DFT results

Pd (palladium) by r2SCAN meta-GGA -> spin moment of Pd 0.44 μB